First-principles data

With HSE06 hybrid DFT, we obtain for the RbTiSe2(001) surface in C2/c, monoclinic (5.5 Å film) a ⟨dNN⟩ of 2.652 Å, a slab thickness between the outermost nuclei of 4.246 Å and a smallest interatomic separation of 2.291 Å.
With HSE06 hybrid DFT, we obtain for the Zr2Pt2GaBi(110) surface in I-42d, tetragonal (8.9 Å film) a theoretical electronic band gap of 0.16 eV.
Calculations on the Y3C(11-20) surface in R-3m, rhombohedral (8.9 Å film) with r2SCAN meta-GGA yield a ⟨dNN⟩ of 2.610 Å, a slab thickness between the outermost nuclei of 7.227 Å and a smallest interatomic separation of 2.278 Å.
Calculations on a neutral Cs interstitial in Cs2SeS2 in Cmc21 (40-atom cell, from the pure elements) with r2SCAN meta-GGA (remark: doubtful) yield an energy of formation of 0.77 eV.
Calculations on La3Ag2Zn in P4/mmm, tetragonal with PET-OMAD-S (machine-learned potential) (remark: doubtful: it relaxed to a cell whose proportions differ from the given one's by over 8%) yield a mean atomic volume of 25.9 A^3/atom.
Calculations on the Cr8Ru(110) surface in I4/mmm, tetragonal (12.1 Å film) with HSE12 (remark: doubtful: it includes the strain energy of another functional's geometry) yield an E_surf of 4.18 J m-2.
Calculations on an atomically thin sheet of Si2Se in Cmcm, orthorhombic (2 layers) with r2SCAN+rVV10 yield an ionisation energy of 4.81 eV.
Calculations on PdPt11Te6 in P1 (close pair) with HSE06 hybrid DFT yield a density of states within about 0.4 eV of the Fermi energy of 0.372 states/eV per atom.
With DFT (PBEsol), we obtain for Zr12ON3 in P312, trigonal a ΔHf of -1.12 eV atom⁻¹.
Calculations on substitutional Ni on the Ru site (site 1 of 2) in TiTaRu2 in Cmmm, orthorhombic (1 in 12) with DFT (PBEsol) yield an energy of substitution of 0.40 eV.
Calculations on HfMoN2 in P-6m2 with PET-OMAD-S (machine-learned potential) yield a mean atomic volume of 10.7 A^3/atom.
Calculations on substitutional Li on the Ag site in AgAl4 in I4/mmm, tetragonal (1 in 5) with DFT (PBEsol) (remark: doubtful) yield a density of states within about 0.4 eV of the Fermi energy of 0.336 states/eV per atom.
With r2SCAN+SOC, we obtain for the BaZn(10-10) surface in P63/mmc, hexagonal (12.0 Å film) (remark: doubtful: it includes the strain energy of another functional's geometry) an E_surf of 0.59 J m-2.
With DFT (PBEsol), we obtain for Ga substituting for Si (site 3 of 5) in Ge2Si5C5 in P3m1 (1 in 20) an energy of substitution of -0.23 eV.
With TM, we obtain for the (10-10) surface of CrFe3Sb4 in P-3m1 (6.8 Å film) a WF of 4.56 eV.
With HSE06 hybrid DFT, we obtain for the Hf3NbAl2(11-20) surface in P-3m1, trigonal (9.5 Å film) a density of states within about 0.2 eV of the Fermi energy of 0.535 states/eV per atom.
With PBEsol+D3(BJ), we obtain for Mg3Cd3S5Se in Pm a theoretical width of the largest electronic gap close to EF of 1.429 eV and a theoretical energy separation between the highest filled and lowest empty states of 1.429 eV.
With HISS, we obtain for the LaPtGe3(100) surface in P2/m, monoclinic (12.7 Å film) a theoretical electronic band gap of 0.00 eV.
Calculations on the WMoGe2Si2(010) surface in Amm2, orthorhombic (9.2 Å film) with r2SCAN meta-GGA yield a WF of 4.32 eV.
Calculations on the Mg4Rh3Cu(100) surface in I4/mmm, tetragonal (6.6 Å film) with r2SCAN+rVV10 yield a density of states within about 0.2 eV of the Fermi energy of 0.515 states/eV per atom.
With HSE12s, we obtain for MgRuIn2 in Cmcm, orthorhombic a density of states within about 0.2 eV of the Fermi energy of 0.229 states/eV per atom.
Calculations on the (010) surface of BaO3 in Aea2 (14.3 Å film) with HSEsol+SOC yield a theoretical electronic band gap of 4.21 eV.
With r2SCAN+SOC, we obtain for Sr2Ga6Al7Si in P1, triclinic (far pair) a density of states within about 0.4 eV of the Fermi energy of 0.254 states/eV per atom.
Calculations on Fe3Co2Ni7 in C2 with PBEsol+DMFT yield a largest persistent d-electron local moment in the paramagnet of 2.420 μ_B and a maximum short-time (τ = 0) d-shell moment of 2.686 μ_B.
Calculations on the Fe4ZnGa(010) surface in C2/m, monoclinic (8.1 Å film) with DFT (PBEsol) yield a density of states within about 0.2 eV of the Fermi energy of 0.712 states/eV per atom, a spin polarization near the Fermi level of -21.25 % and a largest local magnetic moment (spin contribution) of 2.519 μ_B.
With HSE06 hybrid DFT, we obtain for the K2Po(111) surface in Fm-3m, cubic (4.8 Å film) a theoretical electronic band gap of 2.23 eV.
With BLYP, we obtain for the (100) surface of FeIr2Pt in I-4m2 (3.8 Å film) a WF of 4.59 eV.
Calculations on the TaNbW2(110) surface in Fm-3m, cubic (9.1 Å film) with HSE06 hybrid DFT (remark: doubtful: it includes the strain energy of another functional's geometry) yield an E_surf of 3.10 J m-2.
With HSE06 hybrid DFT, we obtain for the UPS(100) surface in P4/nmm, tetragonal (14.8 Å film) (remark: doubtful) a WF of 3.70 eV.
With HSE06 hybrid DFT, we obtain for the LaYO3(10-11) surface in R-3, rhombohedral (9.8 Å film) a theoretical electronic band gap of 3.93 eV.
With DFT (PBEsol), we obtain for RaCrS2 in P4/nmm, tetragonal (remark: without LO-TO splitting) a highest Γ-point phonon frequency of 320 cm⁻¹.
With PET-OMat-S (machine-learned potential), we obtain for PtNi3Al4 in I4/mmm, tetragonal a C44 of 106.2 GPa, a Poisson's ratio (Hill) of 0.342, a polycrystalline longitudinal sound velocity of 5.554 km s⁻¹, a polycrystalline transverse sound velocity of 2.719 km s⁻¹ and an elastic Debye temperature θD of 389.2 K.